{"formula": "wurtzite AlN", "sg": "P63mc", "case": "Mg on Al's site next to Y on Al's site, in its lowest form at each charge", "xc": "DD-r2SCAN", "remark": "not checked against measurements", "relaxation volume ΔV_rel of the 0 charge state [Å^3]": 16.4, "formation energy sensitivity to equibiaxial tensile strain in the (001) plane for the defect with charge 0, ∂E_form/∂ε [meV/%]": -454, "dE_f/dε for uniaxial stress ∥ [100] (ε > 0 in tension, q = 0, min. over orientations) [meV/%]": -165, "highest slope of formation energy vs. tensile strain among defect orientations, uniaxial stress along [100], charge 0 [meV/%]": -155}
{"formula": "an O vacancy with added N near the interface of amorphous Al2O3 on amorphous InGaZnO4", "case": "1.6 Å into the amorphous InGaZnO4 from interface 2", "xc": "hybrid DFT (HSE06)", "remark": "one site in one model; one charge is only metastable; the glass itself may hold the carrier; includes a wider rearrangement of the stack; an unsure charge correction; this method missed its lab check", "ε(+4/+3) − E_VBM, a-InGaZnO4 [eV]": 2.71, "ε(+3/+2) − E_VBM, a-InGaZnO4 [eV]": 3.21}